Simulation summary

With harmonic transition-state theory on optB88-vdW//rev-vdW-DF2, we obtain for the dissociation of adsorbed CH₂C(O)O into adsorbed CHC(O)O and H on Mo(110) (remark: the same calculation in rev-vdW-DF2 missed its lab check on barriers) a log10 of the forward rate constant in s⁻¹ at 200 °C of 2.9, a log10 of the forward rate constant in s⁻¹ at 300 °C of 4.8, a log10 of the forward rate constant in s⁻¹ at 400 °C of 6.2 and a log10 kb (s⁻¹ per site, unit coverages) at 300 °C of 3.8. With harmonic transition-state theory on rev-vdW-DF2, we obtain for CH₃C(O)₂CC(CH)O* → CH₃C(O)O* + CHC(C)O* on Ru(101̄5) (remark: this method missed its lab check on barriers) a log10 of the forward rate constant in s⁻¹ at 200 °C of 6.1, a log10 of the forward rate constant in s⁻¹ at 300 °C of 7.5, a log10 of the forward rate constant in s⁻¹ at 400 °C of 8.4 and a log10 kb (s⁻¹ per site, unit coverages) at 300 °C of -3.3.